compound & symmetry & case & functional & remark & result \\
\hline
dimolybdenum nitride (Mo₂N) & I4₁/amd, tetragonal & self-supporting film (orientation (100), thickness 0.43 nm), number of atomic layers: 2, T: 300 K, transport axis: [001] & PBEsol on rescaled r2SCAN geometries & not checked against measurements & ballistic conductance per width 5.22 G₀/nm; ballistic conductance per cross-sectional area 0.957 ×10¹⁵ S/m²; ratio to the bulk's ballistic conductance per area 1.07; ratio to the bulk's conductivity (at the same constant relaxation time) 0.827 \\
columbium (Nb) & Im3̄m, cubic & self-supporting film (orientation (100), thickness 0.5 nm), number of atomic layers: 3, T: 300 K, transport axis: [011] & PBEsol + non-self-consistent spin-orbit coupling on rescaled r2SCAN geometries & not checked against measurements & ballistic conductance per width (Fermi level shifted by -0.2 eV) 8.67 G₀/nm; ballistic conductance per width (Fermi level shifted by -0.1 eV) 8.34 G₀/nm; ballistic conductance per width (Fermi level shifted by +0.1 eV) 5.62 G₀/nm; ballistic conductance per width (Fermi level shifted by +0.2 eV) 4.44 G₀/nm \\
cobalt monoaluminide (CoAl) & Pm3̄m, cubic & self-supporting film (orientation (110), thickness 1.2 nm), 6 atomic layers thick, top surface covered by an ordered fluorine overlayer at 8.9 atoms nm⁻², T = 300 K, current ∥ [001] & GGA-PBEsol & not checked against measurements & ballistic conductance per width (Fermi level shifted by -0.2 eV) 12.1 G₀/nm; ballistic conductance per width (Fermi level shifted by -0.1 eV) 10.9 G₀/nm; ballistic conductance per width (Fermi level shifted by +0.1 eV) 7.81 G₀/nm; ballistic conductance per width (Fermi level shifted by +0.2 eV) 7.08 G₀/nm \\
nickel monosilicide (NiSi) & Pnma, orthorhombic & self-supporting film (orientation (001), thickness 3.06 nm), slab of 44 atomic planes cleaved to leave Si 0.59 Å above the underlying Ni plane on each face, conduction along [100] at 300 K & PBEsol on rescaled r2SCAN geometries & not checked against measurements; a slightly lower magnetic state may exist & ballistic conductance per width 21.5 G₀/nm; ballistic conductance per cross-sectional area 0.546 ×10¹⁵ S/m²; ratio to the bulk's ballistic conductance per area 0.835; ratio to the bulk's conductivity (at the same constant relaxation time) 0.697 \\
iridium (Ir) & Fm3̄m, cubic & self-supporting film (orientation (110), thickness 1.09 nm), 8 atomic layers thick, top surface covered by an ordered fluorine overlayer at 9.5 atoms nm⁻², T = 300 K, current ∥ [001] & PBEsol + non-self-consistent spin-orbit coupling on rescaled r2SCAN geometries & not checked against measurements; functionals differ widely on its moments & ballistic conductance per width (Fermi level shifted by -0.2 eV) 10.5 G₀/nm; ballistic conductance per width (Fermi level shifted by -0.1 eV) 10.5 G₀/nm; ballistic conductance per width (Fermi level shifted by +0.1 eV) 10.8 G₀/nm; ballistic conductance per width (Fermi level shifted by +0.2 eV) 10.8 G₀/nm \\
aluminium (Al) & Fm3̄m, cubic & self-supporting film (orientation (100), thickness 0.4 nm), number of atomic layers: 2, T: 300 K, transport axis: [001] & PBEsol on rescaled r2SCAN geometries & not checked against measurements & ballistic conductance per width 8.94 G₀/nm; ballistic conductance per cross-sectional area 1.72 ×10¹⁵ S/m²; ratio to the bulk's ballistic conductance per area 1.11; ratio to the bulk's conductivity (at the same constant relaxation time) 0.977 \\
molybdenum (Mo) & Im3̄m, cubic & self-supporting film (orientation (110), thickness 1.12 nm), 5 atomic layers thick, top surface covered by an ordered nitrogen overlayer at 7.1 atoms nm⁻², T = 300 K, current ∥ [11̄1̄] & RPBE on rescaled r2SCAN geometries & not checked against measurements & ballistic conductance per width (Fermi level shifted by -0.2 eV) 14.5 G₀/nm; ballistic conductance per width (Fermi level shifted by -0.1 eV) 14.7 G₀/nm; ballistic conductance per width (Fermi level shifted by +0.1 eV) 13.0 G₀/nm; ballistic conductance per width (Fermi level shifted by +0.2 eV) 14.1 G₀/nm \\
RuAl & Pm-3m & free-standing 2.32 nm thick (110) film, 11 atomic layers, 300 K, current along [1-10] & PBEsol + non-self-consistent spin-orbit coupling on rescaled r2SCAN geometries & not checked against measurements; functionals differ widely on its moments & ballistic conductance per width 25.7 G₀/nm; ballistic conductance per cross-sectional area 0.859 ×10¹⁵ S/m²; ratio to the bulk's ballistic conductance per area 0.643; ratio to the bulk's conductivity (at the same constant relaxation time) 0.527 \\